- a shorted capacitor of polar (Pca21) Hf0.5Zr0.5O2 (001) between Ti-ended TiN(111) electrodes, 8 cation planes thick, ordered alloy, rock-salt TiN strained to fit the film, abrupt single-domain model, polarization counted from cubic fluorite, with Nb in place of all the outermost cations and 1/2 O added for each outermost cation at its top interface, polarized toward the top interface, at the interface that the polarization points away from: r²SCAN+rVV10 (remark: not checked against measurements) interface distance d from the film's terminal cations to the electrode's first atomic layer 2.79 Å, buckling of the first electrode layer 0.17 Å, σ_Bader (electrode half next to the interface) 6.11 e/nm², mean Bader charge q_Bader of the film's outermost O -1.40 e, signed distance from the film's outermost cation plane to its outermost oxygen atom (outward positive) 1.69 Å
- a-Ga2O3, Ga atom (neighbours O at 1.91, 1.91, 1.96 and 2.01 Å; H at 1.57 Å; nearest metal Ga at 2.77 Å; 1.57 Å from the defect) at an O vacancy with one H 2.1 Å away (charge -1; as H on metal; the missing O was bonded to 3 Ga; the metals nearest to the vacant site are Ga at 1.4 Å, Ga at 1.6 Å, Ga at 2.2 Å, Ga at 3.2 Å and Ga at 3.6 Å): r²SCAN (remark: not checked against measurements; a learned potential made the glass; metals trap two of the electrons; without the cell's charged background, about 0.2 eV higher per unit of positive charge; with the core hole its sign may differ) ΔEB(Ga 1s, initial state) with respect to the pristine-film Ga average -0.18 eV, defect-induced initial-state shift in the Ga 1s binding energy of the same atom -0.26 eV
- uncovered (110) face of molybdenum, band of the umbrella of CH3 bonded to C (mixed with the antisymmetric deformation of CH3 bonded to C; the higher in wavenumber of 2 such; one mode per cell) at the reacting site before the step Et* → CH2=CH2* + H* (earlier: Et is adsorbed alone), computational cell 1.1 nm² in area: rev-vdW-DF2 (remark: not checked against measurements) IIR per cell (E ⊥ surface) 3.1 km/mol
- amorphous In-Ga-Zn-O (In:Ga:Zn = 5:1:6), H atom (neighbours Zn at 1.60 Å (which has 3 O), Zn at 1.69 Å (4 O); nearest O at 2.27 and 2.57 Å) at an O vacancy with one H 2.4 Å away (charge 0; as H on metal; the missing O was bonded to 2 In and 2 Zn; the metals nearest to the vacant site are In at 1.8 Å, In at 2.0 Å, In at 2.5 Å, Zn at 2.5 Å and Zn at 2.8 Å): LAK on r²SCAN geometries (remark: not checked against measurements; a learned potential made the glass; it may ionize in a larger cell; this form is never the stable one in HSE06) isotropic part of the ¹H hyperfine tensor 62.7 MHz, ¹H HFCC (smallest-magnitude principal component) 61.1 MHz, principal ¹H hyperfine coupling constant of intermediate magnitude 61.3 MHz, principal ¹H hyperfine coupling constant of greatest magnitude 65.7 MHz
- first-order saddle point on the gas-phase protolysis pathway from GeCl4 + HN(CH3)2 to GeCl3N(CH3)2 + HCl, S = 0 pathway: ωB97X-D3(BJ) bond-breaking Ge···Cl distance 3.20 Å, breaking-bond Ge-Cl MBO 0.19, bond-breaking H···N distance 1.15 Å, breaking-bond H-N MBO 0.60, r_Ge–N (forming bond) 1.90 Å, Mayer's bond order for the nascent germanium-nitrogen bond 0.82
- Si3N4 on polar GaN surfaces, N atom (bonded to 4 Ga at 1.91 to 2.00 Å; 2.3 Å from the defect's centre; 6.0 Å into the GaN from the interface at the N face (000-1) of GaN) at interstitial H (charge -1; 4.7 Å into the GaN from the interface at the N face (000-1) of GaN) in a stack: HSE (remark: one small model of the interface) IAO atomic charge of nitrogen in the electronic ground state -0.85 e
- InGaZnO4 quenched into the amorphous state at 3 K ps⁻¹, O atom (bonded to 1 Ga and 3 Zn; to 2 Ga and 2 Zn without the defect; 2.49 Å from the defect) at an O vacancy with one H 3.4 Å away (charge -1; as H on metal; the missing O was bonded to 2 Ga and 2 Zn; the metals nearest to the vacant site are Zn at 1.3 Å, Zn at 1.6 Å, Ga at 2.3 Å, In at 2.8 Å and Ga at 3.2 Å): r²SCAN (remark: not checked against measurements; a learned potential made the glass; it may ionize in a larger cell; metals trap two of the electrons, and in HSE06 such forms are almost never as stable as charge +1; without the cell's charged background, about 0.2 eV higher per unit of positive charge; with the core hole its sign may differ) ΔEB(O 1s, initial state) with respect to the pristine-film O average -0.19 eV, defect-induced initial-state shift in the O 1s binding energy of the same atom -0.34 eV
- second TS for breaking the Si-Si bond of SiH2(SiH3)-SiH3 (model cluster for silicon) by OH⁻ in water, 2 further explicit waters, etchant at 1 mol/L, associative path; at this point: Si-Si breaks: ωB97M-V/SMD//B3LYP-D4 WBI(Si–Si_leaving) 0.53, q_IAO(central Si) 0.65 e, leaving Si atom charge (IAO) -0.02 e
- Al,Gd-codoped polar orthorhombic (Pca2_1) Hf0.5Zr0.5O2 with Al on 3.12% and Gd on 3.12% of the cation sites and compensating vacancies on 1.56% of the O sites, fully relaxed, single Hf15Zr15AlGdO63 SQS: r²SCAN (remark: not checked against measurements) Hill bulk modulus, BH 199 GPa, arithmetic mean of the Voigt and Reuss shear moduli 99 GPa
- (2×1)-reconstructed Si(100) surface with one Si–OH and one Si–H per dimer, all Si–OH on the same side of the row, C atom (in a molecule with no bond to the surface; bonded to N and 2 C; C-N 1.36 Å, C-C 1.39 to 1.41 Å) of intact adsorbed benzotriazole, adsorbate coverage of 0.85 per nm²: r²SCAN ΔSCF on r²SCAN+rVV10 geometries (remark: not checked against measurements; the surface is metastable, as it has a lower form) core-level C 1s binding-energy shift (relative to C bonded to N and 2 C in gaseous benzotriazole, 1.36, 1.39 and 1.41 Å from its heavy neighbours) -0.56 eV, initial-state part of the C 1s shift (relative to C bonded to N and 2 C in gaseous benzotriazole, 1.36, 1.39 and 1.41 Å from its heavy neighbours) 0.62 eV, final-state (screening) part of the C 1s shift (relative to C bonded to N and 2 C in gaseous benzotriazole, 1.36, 1.39 and 1.41 Å from its heavy neighbours) -1.18 eV
- InGaAs2, recoiling In atom, CuAu-ordered zinc blende structure, bonded to 4 As, 144-atom cell at 0 K, kicked along [1 0.68 -0.52], 62° from pointing at a bonded neighbour, on a line that passes 1.3 Å from the As atom 4.7 Å ahead: r²SCAN molecular dynamics (remark: not checked against measurements) stored energy of the relaxed damage for a recoil energy of 10.9 eV 4.80 eV, stored energy of the relaxed damage for a recoil energy of 11.9 eV 4.92 eV
- Al2O3(s) (R-3c), etch reaction 1/2 Al2O3(s) + 3 HCl(g) + PEt3(g) → AlCl3(PEt3)(g) + 1.5 H2O(g): r²SCAN+rVV10 overall energy of reaction per atom etched -0.24 eV
- the aqueous cleavage of the Si-N bond of SiF3-NHBH2 (a cluster model of SiBN) by water, 3 further explicit waters, in pure water, associative path: LC-ωPBE-D3(BJ)/SMD//B3LYP-D4 (remark: this method missed its lab check; the change with temperature is unreliable; ωB97M-V's Si-N barriers are far below those from measured etch rates) lg(k/s⁻¹) per bond from Eyring theory in pure H2O at 80 °C 4.8, lg(k/s⁻¹) per bond from Eyring theory in pure H2O at 160 °C 4.8
- ZrSiO4 (I41/amd), P on Si's site next to interstitial H, charge 0, Cs symmetry, local vibrational mode: the highest of 5, mainly a stretch of P-H: r²SCAN mode kinetic energy fraction on the defect H 0.98, angle between the c axis and the displacement of the defect H atom 61 degrees
- net reaction Ni(CH2CHCH2)2(gas) + 12 O3(gas) → Ni(solid) + 6 CO2(gas) + 5 H2(gas) + 12 O2(gas): CCSD(T) with measured sublimation enthalpies reaction enthalpy ΔH at T = 298 K -44.77 eV
- CH4 on Pt(111) precovered with 0.25 ML O in fcc sites, (2×2) cell, coverage 0.94 × 10¹⁴ cm⁻², molecular state: rev-vdW-DF2 (remark: not checked against measurements) adsorption energy E_ads (negative = exothermic) -0.20 eV
- adsorbate-free β-Si3N4(0001), C atom (bonded to 2 H, C and Al, and to Si of the surface) of intact adsorbed AlEt3, adsorbate coverage of 0.67 per nm²: r²SCAN ΔSCF on r²SCAN+rVV10 geometries (remark: not checked against measurements; the surface is metastable, as it has a lower form; at best metastable, as a reacted form is lower) ΔBE(C 1s) vs. C bonded to 2 H, C and Al in AlEt3(g) 1.14 eV, C 1s core-level shift, initial-state term, relative to C with 2 H, C and Al neighbors in gaseous Al(C2H5)3 2.49 eV, screening part of the C 1s shift with respect to C bonded to 2 H, C and Al in gaseous triethylaluminium -1.35 eV
- ordered Hf0.5Zr0.5O2 (Pc, No. 7), F(O)–Ta(Hf) center, polar orthorhombic phase, Hf and Zr in alternate (001) planes, charge -1, spin 1/2, on the O site with 2 Hf and 2 Zr at a mean 2.19 Å, about C1 symmetry, nucleus: O with 1 Hf at 2.09 Å, 1 Ta at 2.09 Å and 1 Zr at 2.13 Å, 2.09 Å from the atom with the most spin: HSE (remark: this charge is never the stable one) Fermi contact hyperfine coupling a_iso of ¹⁷O -9.24 MHz, axial component of the ¹⁷O hyperfine tensor, (A∥ − A_iso)/2 -5.91 MHz, ¹⁷O CQ 2.56 MHz, EFG asymmetry parameter η 0.69, local spin population from Voronoi analysis 0.067 electrons, s contribution to the site's PAW-sphere spin magnetisation 0.001 electrons
- monoclinic HfO2 (P21/c), Tc on Hf's site, charge -2, spin 1/2, about C1 symmetry, nucleus: Hf with 7 O at 2.00 to 2.25 Å, 3.28 Å from the atom with the most spin: PBEsol on HSE06 geometries (remark: hardly checked against measurements for such a metal; the isotropic part lacks core polarization) Hf-177 isotropic HFCC 8.33 MHz, ¹⁷⁷Hf anisotropic hyperfine parameter b (A∥ = a + 2b) 0.38 MHz
- rupture of the Si–Si bond in Si(OH)3-SiH3 (a cluster representing silicon) by hydrolysis in aqueous medium with H3PO4 as promoter, associative attack at 1 molar etchant, with 3 more water molecules included explicitly: r²SCAN-D4/SMD//B3LYP-D4 (remark: this method missed its lab check) ΔG of the adduct intermediate with respect to the separate reactants at 25 °C 58.7 kJ mol⁻¹
- silicon carbide (F-43m, No. 216), isotropic in-plane tensile strain, (100) orientation, out-of-plane lattice spacing optimized: GGA-PBEsol (remark: not checked against measurements) ideal biaxial strength (first maximum of the true stress) 50.7 GPa, biaxial engineering strain ε_peak corresponding to the peak stress 26 %
- −1.5% in-plane-strained GaN(0001) surface covered with H apart from the reacting site, reaction NH3(g) + CH3* → NH2* + CH4(g) (exchange with a surface group; the molecule's H atom bonds to the surface group's C atom, and the rest of the molecule stays on the surface) at a surface Ga atom, θ(H) = 3/4, H adsorbed on a neighbouring Ga atom, in-plane cell area 1.02 nm²: transition-state theory on HSE06-D3(BJ)//r²SCAN+rVV10 (remark: not checked against measurements) log10 of the reaction rate per free site in s⁻¹ from the gas at 1 Torr and 700 °C 3.8, log10 of the reaction rate per free site in s⁻¹ from the gas at 1 Torr and 900 °C 3.5, log10 of the reaction rate per free site in s⁻¹ from the gas at 1 Torr and 1100 °C 3.3, log10[k(700 °C)/s⁻¹], starting from the adsorbed state 5.5, log10[k(900 °C)/s⁻¹], starting from the adsorbed state 6.8, log10[k(1100 °C)/s⁻¹], starting from the adsorbed state 7.8
- AlN(10-10) (clean surface), B atom (in B2H6; bonded to 4 H, and to Al of the surface) of reacted B2H6 (rearranged), adsorbate coverage of 1.08 per nm²: r²SCAN ΔSCF on r²SCAN+rVV10 geometries (remark: its lab check passed, but had no case like this; other products may be lower) B 1s binding energy (referenced to the vacuum level of the adsorbate-free surface, calibrated to one measured line) 194.36 eV
- Nb self-diffusion along the Σ3 (112)[1-10] symmetric tilt grain boundary in bcc Nb: GGA-PBEsol (remark: the same calculation in r2SCAN missed its lab check) Evf of Nb 2.55 eV, E_f(Nb_i) 3.29 eV